Li₂GaScO₄ (space group I4̄, tetragonal) was studied in MACE-MPA-0 (machine-learned potential), where its lowest optical phonon at the zone centre (negative if imaginary) equals 201.4 cm⁻¹.